Computed values

Within r²SCAN, Li5HgCd4 (P4/mmm) is found to have a unscreened plasma energy of free electrons of 7.76 eV, a lowest plasmon of 8.58 eV, a plasmonic quality −ε1/ε2 at 633 nm of 1.5, a sunlight absorbed by an opaque piece of 17 %, a daylight through a 10 nm film of 24 % and a width of hyperbolic range of 0.00 eV. Y₆BiSe₅ (C2/m) was studied in r²SCAN+rVV10, where its unscreened plasma energy of free electrons equals 3.77 eV, its least unscreened plasma energy over polarisations equals 3.34 eV, its lowest plasmon equals 16.64 eV, its plasmonic quality −ε1/ε2 at 633 nm equals 0.53, its sunlight absorbed by an opaque piece equals 46 % and its daylight through a 10 nm film equals 72 %.